Simulation summary

compound  system  method  remark  ¹⁷O quadrupolar coupling constant C_Q [MHz]
InGaZnO<sub>4</sub> in the amorphous phase  O atom (bonded to 4 Zn; 2.00 Å from the defect) at interstitial H (charge +1; as a hydroxyl; nearest metals Zn at 2.3 Å, In at 2.5 Å, Zn at 2.6 Å, Ga at 2.6 Å and Zn at 2.8 Å)  LAK on r²SCAN geometries  such values missed their lab check; a learned potential made the glass; the sign means little, as η is near 1  -2.50